Simulation summary

TM gives Fe₆WMo (Amm2, orthorhombic) (superlattice with 1/1 periodicity) a density of states within about 0.4 eV of the Fermi energy of 0.824 states/eV per atom, an electron spin polarization in an energy window around E_F of 19.78 % and a highest spin moment of any atom of 2.565 Bohr magnetons.
r2SCAN gives NiCrMo (Imma, orthorhombic) a density of states within about 0.4 eV of the Fermi energy of 1.111 states/eV per atom.